1. (1 0 0) Al<sub>4</sub>CuRu surface (space group #97), 6.0 Å film: DFT (PBE) surface energy 1.62 J/m^2